Simulation summary

A freestanding (100) thin film (t = 0.52 nm) of cubic Co (cobalt) [Fm-3m] (3 atomic layers) was studied in r²SCAN on rescaled PBEsol geometries (remark: this method missed its lab check on elements' work functions), where its Φ equals 4.37 eV.
The reaction O-H* + WF6 → O-WF5* + HF on TiN(111), with a full layer of O in the places of the next N, and H on one O in three (0.93 nm² cell) was studied in rev-vdW-DF2//r²SCAN+rVV10 (remark: r2SCAN+rVV10 missed its lab check on barriers), where its ΔE_TS (vs. separated reactants) equals 0.04 eV.
Within HSE06 on r²SCAN geometries, an O atom (of a hydroxyl; neighbours In at 2.21 Å (which has 5 O), In at 2.26 Å (6 O), In at 2.37 Å (6 O); H at 0.966 Å; 0.97 Å from the defect) at interstitial H (charge +1; as a hydroxyl; nearest metals Ga at 2.7 Å, In at 2.8 Å, In at 2.8 Å, In at 2.8 Å and Zn at 2.9 Å) in amorphous In-Ga-Zn-O (In:Ga:Zn = 3:1:2) (remark: such values missed their lab check; a learned potential made the glass; includes a lasting rearrangement of the glass) is found to have an oxygen-17 quadrupolar coupling C_Q of -6.93 MHz and an asymmetry parameter η of the electric field gradient tensor of 0.17.
a substrate-free film of 5 cation layers cut parallel to (0001) from a wurtzite-type GaN crystal (P63mc) (bare) was studied in PBEsol on r²SCAN+rVV10 geometries (remark: not checked against measurements; unsure, as the film's gap is nearly or fully closed in r2SCAN+rVV10; it may have no barrier to the lower form; only metastable), where its E_vac at the face with positive polarisation charge referenced to E_vac at the face with negative polarisation charge equals -2.37 eV.
A C atom (in a molecule with no bond to the surface; bonded to H, 2 C and Ru; C-C 1.42 Å, C-Ru 2.22 Å; one of 6 alike) of intact adsorbed (benzene)(1,3-cyclohexadiene)ruthenium on a-SiO₂ (4.1 OH/nm²) (coverage 0.69 per nm²) was studied in PBEsol ΔSCF on r²SCAN+rVV10 geometries (remark: its lab check passed, but had no case like this; one small patch, and a learned potential made the glass; the surface is metastable, as it has a lower form), where its C 1s XPS binding energy referred to the vacuum level of the surface before adsorption and calibrated to a single measured peak equals 290.19 eV.
one In atom on free-standing monolayer 1H-MoTe2 with O in place of one Te of the upper face (where it lands from above) was studied in r²SCAN+rVV10, where its net atomic charge of In from Bader analysis equals 0.72 e, its Hirshfeld moment on In equals 0.01 μB, its total magnetization equals 1 μB and its minimum In–O distance equals 2.24 Å.
the gas-phase dissociative electron attachment e⁻ + RuCl2(CO)4 → RuCl(CO)4⁻ + Cl was studied in B2GP-PLYP-D3(BJ)//ωB97X-D3(BJ) (remark: not checked against measurements), where its thermochemical threshold at 0 K equals 0.01 eV.
The recoil ejection of F from the surface of initially clean Si(100)-p(2×2) (asymmetric dimers) with 6.8 HF/nm² added (kick along the outward normal to the F atom, which has 1 F-Si bond to the surface and is outermost, 1.18 nm² cell at 0 K, one trajectory after a recoil of 8.629 eV) was studied in r²SCAN molecular dynamics, where its magnetic moment from the spin density inside the F's atomic spheres at a simulation time of 75.25 fs equals 0.59 μB.
zinc blende AlN with Li on 4.17% of the cation sites and Ti on 8.33% of the cation sites (stress-free, one quasi-random Al42Ti4Li2N48 cell) was studied in r²SCAN+rVV10, where its effective number of nearest neighbors of Al equals 3.9, its average bond length of Al equals 1.890 Å, its effective number of nearest neighbors of Li equals 3.9, its average bond length of Li equals 2.039 Å, its effective number of nearest neighbors of Ti equals 3.9 and its average bond length of Ti equals 1.915 Å.
initially bare Si0.5Ge0.5(100), with buckled dimers (p(2×2)), after adsorbing 3.3 Br per nm² (1.23 nm² cell) was studied in r²SCAN+rVV10 (remark: one random arrangement of the alloy), where its mean net atomic charge (Bader) before modification, surface Si that gains 1 added Br neighbors equals 0.03 e, its mean Bader charge of surface Si bonded to 1 added Br, after modification equals 0.72 e, its mean bond length before surface modification of the Si–Ge and Si–Si backbonds that stay unbroken (surface Si that binds 1 of the added Br atoms) equals 2.382 Å and its post-modification mean length of intact back-bonds to Ge and Si at surface Si sites with 1 added Br equals 2.422 Å.
missing O atom near the interface of amorphous Al₂O₃ with amorphous InGaZn₄O₇ (2.1 Å into the amorphous Al2O3 from interface 2, at a site bonded to 3 Al) was studied in HISS (remark: one site in one model; one charge is only metastable; a nearby site is lower; a lower state of another sort isn't counted; not converged with the cell's size; a lower structure may be missing; the same calculation in HSE06 missed its lab check), where its thermodynamic transition level ε(+2/+1) relative to the valence band maximum of amorphous InGaZn₄O₇ equals 4.06 eV and its thermodynamic transition level ε(+2/0) relative to the valence band maximum of amorphous InGaZn₄O₇ equals 3.43 eV.
the gas-phase reaction [Ga(OH)]2 → 2 Ga(OH) was studied in CCSD(T)//PBE0-D3(BJ) (remark: not checked against measurements), where its reaction enthalpy for dissociation at 298 K equals 111.4 kJ/mol.
Within PBEsol ΔSCF on r²SCAN geometries, a nearest-neighbor Hᵢ–Si_Ge pair in rutile germania (charge +1, atom: Si with 6 O at 1.71 to 2.04 Å, part of the defect) (remark: such values missed their lab check; the frozen core may make Si's shifts 10 to 20% too large) is found to have a Si 2p core-level shift with respect to Si_Ge in the 0 charge state of 0.40 eV.
Within r²SCAN + harmonic transition-state theory, a Ge dangling bond (backed by two Si and one Ge) near the interface of SiO2 on relaxed Si0.5Ge0.5(001) (0.9 Å into the Si0.5Ge0.5 from interface 1, total charge 0, reaction: Ge• + H2 → Ge-H + H) (remark: one path at one site in one model; the released atom ends up bonded, not free; only H's modes are counted; no tunnelling; the same calculation in HSE06 missed its lab check) is found to have a forward H/D kinetic isotope effect at 125 °C of 4.6, a forward H/D kinetic isotope effect at 400 °C of 2.8, a k_r,H/k_r,D at 125 °C of 4.2 and a k_r,H/k_r,D at 400 °C of 2.3.
Within DFT (r2SCAN), a nearest-neighbor V_C–Cl_C pair in 4H-silicon carbide (on the hexagonal site of C and the hexagonal site of C, net spin 1 μB at charge +2 and 0 μB at charge +1, in a metastable form at charge +2) (remark: such values missed their lab check) is found to have a Franck–Condon relaxation energy in charge state +2 after a vertical transition from charge state +1 of 0.46 eV, a mean number of phonons emitted (Huang–Rhys factor) on relaxing in charge state +2 from the charge +1 geometry of 10, a ħω_eff, charge state q = +2, along the +2/+1 configuration coordinate of 40 meV, a Franck–Condon relaxation energy in charge state +1 after a vertical transition from charge state +2 of 0.50 eV, a mean number of phonons emitted (Huang–Rhys factor) on relaxing in charge state +1 from the charge +2 geometry of 10 and a ħω_eff, charge state q = +1, along the +2/+1 configuration coordinate of 44 meV.
Within PBE0-D3(BJ)//ωB97X-D3(BJ), the gas-phase dissociation CrO2HEt → Cr(O)HEt + O (remark: not checked against measurements; the double hybrid and the other functionals disagree) is found to have a bond strength (BDE, 0 K) of 4.85 eV.